Within rev-vdW-DF2, MoBr₃ on (110)-oriented tetragonal MoSi₂ with a mixed Mo/Si terminating layer (remark: this method missed its lab check on binding energies) is found to have a harmonic free energy of adsorption at 10 Pa (200 °C) of -3.69 eV, a harmonic free energy of adsorption at 10 Pa (300 °C) of -3.40 eV and a harmonic free energy of adsorption at 10 Pa (400 °C) of -3.11 eV.

Within RPBE//rev-vdW-DF2, AlH2F adsorbed on Al-terminated Al3Ta(110) (remark: the same calculation in rev-vdW-DF2 missed its lab check on binding energies) is found to have a harmonic free energy of adsorption at 10 Pa (200 °C) of -0.28 eV, a harmonic free energy of adsorption at 10 Pa (300 °C) of -0.02 eV and a harmonic free energy of adsorption at 10 Pa (400 °C) of 0.24 eV.

Rh(C2H4)2Cp adsorbed on Al/Rh-terminated RhAl(110) was studied in optB88-vdW//rev-vdW-DF2 (remark: the same calculation in rev-vdW-DF2 missed its lab check on binding energies), where its harmonic free energy of adsorption at 10 Pa (200 °C) equals 0.49 eV, its harmonic free energy of adsorption at 10 Pa (300 °C) equals 0.75 eV and its harmonic free energy of adsorption at 10 Pa (400 °C) equals 1.01 eV.

Within rev-vdW-DF2, SiBrI3 adsorbed on Si-terminated TiSi(210) (axes b < c < a) (remark: this method missed its lab check on binding energies; an adsorbate has partly split; some starts fell apart, so it may be short-lived) is found to have a harmonic free energy of adsorption at 10 Pa (200 °C) of -1.08 eV, a harmonic free energy of adsorption at 10 Pa (300 °C) of -0.82 eV and a harmonic free energy of adsorption at 10 Pa (400 °C) of -0.57 eV.

Ru(cymene)(tmm) adsorbed on Ru(0001) (cymene: p-cymene, tmm: trimethylenemethane) was studied in r2SCAN+rVV10//rev-vdW-DF2 (remark: the same calculation in rev-vdW-DF2 missed its lab check on binding energies), where its harmonic free energy of adsorption at 10 Pa (200 °C) equals -0.93 eV, its harmonic free energy of adsorption at 10 Pa (300 °C) equals -0.64 eV and its harmonic free energy of adsorption at 10 Pa (400 °C) equals -0.35 eV.

Within r2SCAN+rVV10//rev-vdW-DF2, CH₂CO on Ni-terminated delta-Ni₂Si(100) (axes b < a < c) (remark: the same calculation in rev-vdW-DF2 missed its lab check on binding energies) is found to have a harmonic free energy of adsorption at 10 Pa (200 °C) of -0.34 eV, a harmonic free energy of adsorption at 10 Pa (300 °C) of -0.08 eV and a harmonic free energy of adsorption at 10 Pa (400 °C) of 0.18 eV.

SiH₃Cl on the (110) surface of molybdenum was studied in rev-vdW-DF2 (remark: this method missed its lab check on binding energies; some starts fell apart, so it may be short-lived), where its harmonic free energy of adsorption at 10 Pa (200 °C) equals -1.36 eV, its harmonic free energy of adsorption at 10 Pa (300 °C) equals -1.11 eV and its harmonic free energy of adsorption at 10 Pa (400 °C) equals -0.86 eV.

Within RPBE//rev-vdW-DF2, CH₂NH adsorbed on the Al-terminated Al₃Ti(110) surface (remark: the same calculation in rev-vdW-DF2 missed its lab check on binding energies) is found to have a harmonic free energy of adsorption at 10 Pa (200 °C) of 0.53 eV, a harmonic free energy of adsorption at 10 Pa (300 °C) of 0.80 eV and a harmonic free energy of adsorption at 10 Pa (400 °C) of 1.07 eV.

CF₃CHO on the (111) surface of rhodium was studied in r2SCAN+rVV10//rev-vdW-DF2 (remark: the same calculation in rev-vdW-DF2 missed its lab check on binding energies; the slab's lower magnetic state isn't used), where its harmonic free energy of adsorption at 10 Pa (200 °C) equals -0.23 eV, its harmonic free energy of adsorption at 10 Pa (300 °C) equals 0.06 eV and its harmonic free energy of adsorption at 10 Pa (400 °C) equals 0.34 eV.

CH3NH2 adsorbed on Si-terminated NbSi2(10-12) was studied in rev-vdW-DF2 (remark: this method missed its lab check on binding energies; the surface itself rearranges), where its harmonic free energy of adsorption at 10 Pa (200 °C) equals 0.25 eV, its harmonic free energy of adsorption at 10 Pa (300 °C) equals 0.50 eV and its harmonic free energy of adsorption at 10 Pa (400 °C) equals 0.75 eV.

SiH2F2 adsorbed on Si-terminated IrSi(011) (axes b < a < c) was studied in rev-vdW-DF2 (remark: this method missed its lab check on binding energies; some starts fell apart, so it may be short-lived), where its harmonic free energy of adsorption at 10 Pa (200 °C) equals 0.81 eV, its harmonic free energy of adsorption at 10 Pa (300 °C) equals 1.03 eV and its harmonic free energy of adsorption at 10 Pa (400 °C) equals 1.24 eV.

cyclo[CH(SiI₃)CHCHCHCH]/TaSi₂(101̄2) adsorption system (Si-terminated surface) was studied in optB88-vdW//rev-vdW-DF2 (remark: the same calculation in rev-vdW-DF2 missed its lab check on binding energies), where its harmonic free energy of adsorption at 10 Pa (200 °C) equals 0.12 eV, its harmonic free energy of adsorption at 10 Pa (300 °C) equals 0.45 eV and its harmonic free energy of adsorption at 10 Pa (400 °C) equals 0.78 eV.

Within rev-vdW-DF2, atomic Br adsorbed on Si-terminated ZrSi2(021) (axes c < a < b) (remark: this method missed its lab check on binding energies) is found to have a harmonic free energy of adsorption at 10 Pa (200 °C) of -2.48 eV, a harmonic free energy of adsorption at 10 Pa (300 °C) of -2.28 eV and a harmonic free energy of adsorption at 10 Pa (400 °C) of -2.07 eV.

Within rev-vdW-DF2, Ni(dmap)2 adsorbed on Ni/Si-terminated NiSi(111) (dmap: 1-dimethylamino-2-propoxide) (remark: this method missed its lab check on binding energies; some starts fell apart, so it may be short-lived) is found to have a harmonic free energy of adsorption at 10 Pa (200 °C) of -1.11 eV, a harmonic free energy of adsorption at 10 Pa (300 °C) of -0.82 eV and a harmonic free energy of adsorption at 10 Pa (400 °C) of -0.53 eV.

Within r2SCAN+rVV10//rev-vdW-DF2, the chd ligand (1,3-cyclohexadiene) bound to the Cu(111) surface (chd: 1,3-cyclohexadiene) (remark: the same calculation in rev-vdW-DF2 missed its lab check on binding energies) is found to have a harmonic free energy of adsorption at 10 Pa (200 °C) of 0.21 eV, a harmonic free energy of adsorption at 10 Pa (300 °C) of 0.45 eV and a harmonic free energy of adsorption at 10 Pa (400 °C) of 0.69 eV.

adsorbed cyclic CH₂CH₂CH₂CH₂CH₂ on the Si-terminated RhSi(011) surface (MnP structure type, lattice parameters b < a < c) was studied in optB88-vdW//rev-vdW-DF2 (remark: the same calculation in rev-vdW-DF2 missed its lab check on binding energies), where its harmonic free energy of adsorption at 10 Pa (200 °C) equals 0.57 eV, its harmonic free energy of adsorption at 10 Pa (300 °C) equals 0.81 eV and its harmonic free energy of adsorption at 10 Pa (400 °C) equals 1.04 eV.

Within rev-vdW-DF2, SiCl3F adsorbed on Si-terminated Mo3Si(110) (remark: this method missed its lab check on binding energies) is found to have a harmonic free energy of adsorption at 10 Pa (200 °C) of 0.80 eV, a harmonic free energy of adsorption at 10 Pa (300 °C) of 1.03 eV and a harmonic free energy of adsorption at 10 Pa (400 °C) of 1.27 eV.

Within optB88-vdW//rev-vdW-DF2, AlCp adsorbed on Al-terminated θ-CuAl2(001) (remark: the same calculation in rev-vdW-DF2 missed its lab check on binding energies) is found to have a harmonic free energy of adsorption at 10 Pa (200 °C) of -0.09 eV, a harmonic free energy of adsorption at 10 Pa (300 °C) of 0.15 eV and a harmonic free energy of adsorption at 10 Pa (400 °C) of 0.38 eV.

CH3CHO adsorbed on W(110) was studied in optB88-vdW//rev-vdW-DF2 (remark: the same calculation in rev-vdW-DF2 missed its lab check on binding energies), where its harmonic free energy of adsorption at 10 Pa (200 °C) equals -0.81 eV, its harmonic free energy of adsorption at 10 Pa (300 °C) equals -0.54 eV and its harmonic free energy of adsorption at 10 Pa (400 °C) equals -0.26 eV.

Within optB88-vdW//rev-vdW-DF2, BHCl₂ on the (111) surface of iridium (remark: the same calculation in rev-vdW-DF2 missed its lab check on binding energies; some starts fell apart, so it may be short-lived) is found to have a harmonic free energy of adsorption at 10 Pa (200 °C) of 0.06 eV, a harmonic free energy of adsorption at 10 Pa (300 °C) of 0.32 eV and a harmonic free energy of adsorption at 10 Pa (400 °C) of 0.58 eV.

CH2NH adsorbed on Si-terminated CoSi2(111) was studied in rev-vdW-DF2 (remark: this method missed its lab check on binding energies), where its harmonic free energy of adsorption at 10 Pa (200 °C) equals -0.25 eV, its harmonic free energy of adsorption at 10 Pa (300 °C) equals 0.02 eV and its harmonic free energy of adsorption at 10 Pa (400 °C) equals 0.30 eV.

HN(CH3)2 adsorbed on Si-terminated HfSi(210) (axes b < c < a) was studied in optB88-vdW//rev-vdW-DF2 (remark: the same calculation in rev-vdW-DF2 missed its lab check on binding energies), where its harmonic free energy of adsorption at 10 Pa (200 °C) equals -0.30 eV, its harmonic free energy of adsorption at 10 Pa (300 °C) equals -0.05 eV and its harmonic free energy of adsorption at 10 Pa (400 °C) equals 0.19 eV.

Within rev-vdW-DF2, chd adsorbed on Ru/Si-terminated CsCl-type RuSi(110) (chd: 1,3-cyclohexadiene) (remark: this method missed its lab check on binding energies) is found to have a harmonic free energy of adsorption at 10 Pa (200 °C) of -0.13 eV, a harmonic free energy of adsorption at 10 Pa (300 °C) of 0.16 eV and a harmonic free energy of adsorption at 10 Pa (400 °C) of 0.44 eV.

AlClI₂ adsorbate on Al-terminated γ-TiAl (110) was studied in optB88-vdW//rev-vdW-DF2 (remark: the same calculation in rev-vdW-DF2 missed its lab check on binding energies), where its harmonic free energy of adsorption at 10 Pa (200 °C) equals -0.84 eV, its harmonic free energy of adsorption at 10 Pa (300 °C) equals -0.56 eV and its harmonic free energy of adsorption at 10 Pa (400 °C) equals -0.30 eV.